| formula | symmetry | method | B0 [GPa] |
|---|---|---|---|
| MoN8Ti7 | R-3m | r²SCAN | 304 |